Simulation summary

Calculations on a surface Rh atom (bonded to H and 9 Rh; level with the adsorbate-free surface's top heavy atom; one of 3 alike) beside reacted HI (split into I (on Rh) and H (on Rh)) on clean Rh(111) surface (areal coverage of 1.01 per square nanometer) with PBEsol ΔSCF on r2SCAN+rVV10 geometries (remark: its lab check passed, but had no case like this; other products may be lower) yield a Rh 3d5/2 BE (vs. E_F, one-point calibration to experiment) of 306.79 eV and a XPS chemical shift of Rh 3d5/2 from the substrate component of -0.43 eV.